{"formula": "Mg4PdTl", "sg": "I422", "xc": "PET-OMat-S (machine-learned potential)", "remark": "without LO-TO splitting", "highest zone-center phonon [cm-1]": 243}
{"formula": "Mg7ZnO8", "sg": "Pmmm", "xc": "HSE06+BSE", "binding energy of the lowest direct exciton [eV]": 0.865, "refractive index at 589 nm with excitons": 1.789}
{"formula": "CsLaMo2O8", "sg": "P-3m1", "xc": "hybrid DFT (HSE06)", "computed band gap [eV]": 5.65}
{"formula": "ordered SnS1.5Te0.5", "sg": "P-3m1", "case": "biaxial ε∥ = -0.5%, (0001) plane", "xc": "r2SCAN+D3(BJ)", "volume [Å³/atom]": 25.5}
{"formula": "Sn3S2Se4", "sg": "P-3m1", "xc": "PET-OMAD-S+D3(BJ) (machine-learned potential)", "remark": "doubtful: it relaxed to a cell whose proportions differ from the given one's by over 8%; without LO-TO splitting", "highest zone-center phonon [cm-1]": 315}
{"formula": "NaBrF2", "sg": "P63/mmc", "case": "under an applied pressure of 12 GPa", "xc": "DFT (r2SCAN)", "lattice constant a [Å]": 3.395, "lattice constant c [Å]": 11.53, "density [g/cm³]": 4.065, "mean distance to the nearest neighbour [Å]": 2.005, "shortest distance from F to its first shell of neighbours [Å]": 1.950, "longest distance from F to its first shell of neighbours [Å]": 1.950}
{"formula": "Y2Ru2GeSi", "sg": "P4mm", "case": "under an applied pressure of 4 GPa", "xc": "DFT-PBEsol", "lowest optical phonon at the zone centre (negative if imaginary) [cm⁻¹]": 132.7}
{"formula": "Al4P2AsSb", "sg": "Amm2", "case": "biaxial ε∥ = +1.5%, (001) plane", "xc": "DFT (r2SCAN)", "energy relative to the unstrained cell [meV/atom]": 3.766, "mean in-plane stress, positive in tension [GPa]": 1.714}
{"formula": "CsKPdC2", "sg": "P3m1", "xc": "rev-vdW-DF2", "lowest optical phonon at the zone centre (negative if imaginary) [cm⁻¹]": 36.97}
{"formula": "Sr2LaSbO6", "sg": "C2/m", "xc": "DFT-PBEsol", "remark": "without LO-TO splitting", "highest zone-center phonon [cm-1]": 701}
{"formula": "O", "sg": "P42/mnm", "xc": "DFT (LDA)", "remark": "without LO-TO splitting", "highest zone-center phonon [cm-1]": 1585}
{"formula": "chalcopyrite LiInTe2", "sg": "I-42d", "xc": "DFT-PBEsol", "remark": "without LO-TO splitting", "highest zone-center phonon [cm-1]": 329}